{"formula": "P-3m1 Ta2C(0001) deposited on P6_3mc GaN(0001)A, coincidence cell 2", "xc": "r2SCAN+rVV10", "remark": "this method failed a lab check: work of separation", "work of separation [J/m²]": 4.98}
{"formula": "P4/nmm BiOI(001) deposited on P4_12_12 TeO2(100)", "xc": "r2SCAN+rVV10", "work of separation [J/m²]": 0.203, "shortest distance across [Å]": 3.49, "interface dipole [eV]": -0.0845}